DFT results

cubic hafnium monocarbide [Fm-3m], Ru diffusing interstitially by r2SCAN (remark: not checked against measurements) -> E_m (3D) 0.89 eV, transition-state solution energy of Ru, highest saddle, vs. elemental bulk Ru 9.56 eV